DFT results

wurtzite GaN, Ru_i center by r2SCAN with HSE06 band edges => ZPL energy for hole capture by the +1 charge state 2.40 eV, reorganization energy for hole capture by the q = +1 defect 0.81 eV, mean phonon energy E_ph for capture of a hole by the +1 charge state 63 meV, S (Huang–Rhys, lower bound) for h⁺ capture at q = +1 13.0, classical barrier for nonradiative hole capture in charge state +1 0.77 eV, E_em (radiative h⁺ capture, initial charge +1) 1.59 eV
WSc3O7(110) slab (C222_1), terminated by half a plane of O over 2 O and O, from the bulk band edges by r2SCAN+U => conduction band minimum below the vacuum level 4.3 eV
SnCdCu2Te2Se2(001) slab (Fmm2), terminated by half a plane of Cu over 2 Se and, on the other side, terminated by half a plane of Cu over 2 Te by r2SCAN+rVV10 => average surface energy of the two slab faces 0.40 J m-2, average of the principal surface stresses (mean of both faces, tension positive) 0.1 N/m
CaMn2O4 (Pbcm), (100) surface, ending in Ca over O and Mn2O3, from the bulk band edges by HSE06 => conduction band minimum below the vacuum level 0.5 eV
IrF3 (R-3c), Tm_Ir center, under the most favorable growth conditions for the defect by r2SCAN with HSE06 band edges => E_form (E_F at midgap) 0.81 eV
LaP7(001) slab (P2_1/c), terminated by P over P, P and P by r2SCAN => outward relaxation of surface P atoms relative to the slab center -0.38 Å
YMgAl (P-62m), (10-10) surface, ending in Al over Y by r2SCAN => vacuum work function 3.9 eV
MgNa4TeO6 (C2), F_O center, direct coordinates 0.24 0.35 0.71, Wyckoff symbol 4c by r2SCAN with HSE06 band edges => donor level (+1/0) above E_v 3.32 eV, donor level (+1/0) below E_c 1.28 eV, acceptor level (0/-1) above E_v 3.74 eV, acceptor level (0/-1) below E_c 0.86 eV
CuY3O6 (P-1), Cl_O center, 2i position, fractional coordinates 0.15, 0.29, 0.39 by r2SCAN with HSE06 band edges => N_unpaired (q = +1) 0.00, N_unpaired (q = 0) 1
HgCdS2 (Pna21), (110) surface, ending in CdS over CdS and, on the other side, ending in CdS over HgS by r2SCAN+rVV10 => average surface energy of the two slab faces 0.47 J m-2, average of the principal surface stresses (mean of both faces, tension positive) 0.1 N/m
rutile SnO2 (P4_2/mnm), Ga_Sn–Zn_Sn center by r2SCAN => binding energy of the complex (positive if bound) for Ga_Sn[-1] + Zn_Sn[-1] ⇌ (Ga_Sn–Zn_Sn)[-2] -0.16 eV, binding energy of the complex (positive if bound) for Ga_Sn[-1] + Zn_Sn[-2] ⇌ (Ga_Sn–Zn_Sn)[-3] -0.72 eV
Al2GeSe(110) slab (I-42d), terminated by Al2GeSe over Al2GeSe by r2SCAN => depth of empty surface states below the conduction band minimum 0.46 eV, isotropic part of the surface stress tensor (positive for tension) 0.7 N/m